At the N12 level, In2Al4N3As3 (P3m1) shows a formation energy from the elements of -0.19 eV per atom.

According to MACE-MPA-0 (machine-learned potential), CuPt-type In0.5Ga0.5P has a formation energy from the elements of -0.30 eV per atom.

At the HSE06 level, trigonal calcium beryllium copper arsenide Ca3Be2Cu2As4 (P-3m1, #164) shows a formation energy from the elements of -0.81 eV per atom.

At the HSE06 level, rhombohedral Sr-Ag-Zn-Ga compound SrAgZnGa (R3m, #160) shows a formation energy from the elements of -0.27 eV per atom.

At the r2SCAN level, monoclinic bismuth aluminum gallium oxide Bi2AlGaO6 (Cm, #8) shows a formation energy from the elements of -1.97 eV per atom.

At the HSE06 level, tetragonal silver zinc indium oxide AgZn2InO4 (I-42m, #121) shows a formation energy from the elements of -1.17 eV per atom.

At the PBEsol level, hexagonal strontium palladium antimonide SrPdSb (P6_3/mmc, #194) shows a formation energy from the elements of -0.89 eV per atom.

At the PET-MAD-S 1.6 (machine-learned potential) level, orthorhombic In2Ge2Ga2Te3Se3 (Amm2, #38) shows a formation energy from the elements of -0.27 eV per atom.

At the PBEsol level, monoclinic aluminum titanium oxide Al4TiO8 (C2/m, #12) shows a formation energy from the elements of -3.07 eV per atom.

According to r2SCAN, trigonal Mg-Ir-Cu compound Mg6Ir2Cu (P-3m1, #164) has a formation energy from the elements of -0.25 eV per atom.

At the PBEsol level, cubic lithium tungsten oxide Li2WO4 (Fd-3m, #227) shows a formation energy from the elements of -2.27 eV per atom. Experimentally, Li2WO4 (R-3) has a formation enthalpy of -2.373 eV/atom.

According to AM05, monoclinic LiAs3O8 (C2/m, #12) has a formation energy from the elements of -1.14 eV per atom.

At the PET-OMat-S (machine-learned potential) level, HfZrTi8Mn2 (P-1) shows a formation energy from the elements of -0.09 eV per atom.

According to PBEsol, Cd2Mg2S3Te (R3m) has a formation energy from the elements of -0.92 eV per atom.

According to HSE06, trigonal Al3In3As2Sb4 (P3m1, #156) has a formation energy from the elements of -0.28 eV per atom.

According to HSE06, tetragonal Ni-Cu-Pb compound Ni2CuPb (I4/mmm, #139) has a formation energy from the elements of 0.09 eV per atom.

At the rVV10 level, monoclinic zinc lead iodide ZnPb2I6 (C2/m, #12) shows a formation energy from the elements of -0.90 eV per atom.

According to HSE06, orthorhombic Ir-Ru compound IrRu (Pmmn, #59) has a formation energy from the elements of 0.00 eV per atom.

At the PET-MAD-S 1.6 (machine-learned potential) level, Ti4Bi2Sb5As (Amm2) shows a formation energy from the elements of -0.36 eV per atom.

At the r2SCAN level, orthorhombic HfSH2 (Pmn2_1, #31) shows a formation energy from the elements of -0.99 eV per atom.

According to r2SCAN+rVV10, NbWHfC3 (P3m1) has a formation energy from the elements of -0.07 eV per atom.

At the PBEsol level, cubic Zr-W-Ti compound ZrWTi2 (Fm-3m, #225) shows a formation energy from the elements of 0.11 eV per atom.

At the r2SCAN level, Ga2Al2TeS3Se2 (P1) shows a formation energy from the elements of -0.86 eV per atom.

According to PBEsol, BaSrO4 (Pmmn) (2 + 2 superlattice) has a formation energy from the elements of -1.94 eV per atom.

According to TM, rhombohedral ordered Pd3Te0.5Se1.5 (R3, #146) has a formation energy from the elements of -0.26 eV per atom.

At the r2SCAN+D3(BJ)-ATM level, La2YLuO6 (P21/c) (remark: doubtful: it includes the strain energy of another functional's geometry) shows a formation energy from the elements of -3.82 eV per atom.

According to r2SCAN, trigonal MoRbSeO6 (P312, #149) has a formation energy from the elements of -1.46 eV per atom.

At the SevenNet-l3i5 (machine-learned potential) level, rhombohedral Mg-Co-Ga compound Mg2Co3Ga (R-3m, #166) shows a formation energy from the elements of -0.14 eV per atom.

According to HSE06, hexagonal Nb4GePN2 (P-6m2, #187) has a formation energy from the elements of -0.87 eV per atom.

According to PBEsol, tetragonal Lu-Cu-Au compound Lu10CuAu (I4/mmm, #139) has a formation energy from the elements of -0.14 eV per atom.

At the PET-OMat-S (machine-learned potential) level, tetragonal PbNa2GeS4 (I-42m, #121) shows a formation energy from the elements of -0.74 eV per atom.

According to r2SCAN, tetragonal NbZrCB (P4/mmm, #123) has a formation energy from the elements of -0.68 eV per atom.